Simulation summary

Compound  Symmetry  Case  Theory  Remark  Result
MgCdS2  I-42d  -  LDA  -  mean atomic volume 22.9 A^3/atom
alpha-tungsten trioxide  P4/nmm  [001], [110] shear strain component = +3%  PET-OMat-S (machine-learned potential)  -  strain energy 3.049 meV per atom; shear stress τ 2.076 GPa
WMoS4  P-6m2  +1% axial strain in the [0001] direction  rev-vdW-DF2  -  lowest zone-center optical phonon frequency (negative if imaginary) 26.77 cm-1
Y2Sc3In2N7  R3m  under biaxial strain of +0.5% in the (0001) plane  PBEsol  -  mean atomic volume 12.5 A^3/atom
IrCo2Ni  R-3m  -  r2SCAN+rVV10  not the ground state  density of states N(E) averaged over approximately EF ± 0.2 eV 1.100 states/eV per atom; mean Fermi speed 3.132 10⁵ m/s; degree of spin polarisation around EF -69.40 %; maximum site-projected spin moment 2.037 μB
Sn3GeSi2N8  Pm  -  LDA  -  theoretical electronic band gap 1.21 eV
Sn4S5Se3  P3m1  -  PBE+D3(BJ)  -  ΔHf -0.46 eV atom⁻¹
Ba2SrCaTi4O12  I4/mmm  under biaxial strain of -1% in the (110) plane  LDA  -  cell parameter a 5.486 angstrom; c 15.36 angstrom; density 5.648 g/cc; mean nearest-neighbour distance 2.073 angstrom; shortest Ti–neighbor distance in the first coordination shell 1.875 angstrom; longest Ti bond length in the first coordination shell 1.964 angstrom
cadmium metastannate  C2/m  -  MACE-MPA-0 (machine-learned potential)  -  lowest zone-center optical phonon frequency (negative if imaginary) -76.61 cm-1
Li2Au3H6  C2/m  -  optB88-vdW  -  lowest zone-center optical phonon frequency (negative if imaginary) -282.9 cm-1
SnGe6Si  R3m  under biaxial strain of +1% in the (11-20) plane  PET-OMAD-S (machine-learned potential)  -  mean atomic volume 24.2 A^3/atom
SnMgO2  P4/nmm  -  PBE  -  theoretical electronic band gap 1.93 eV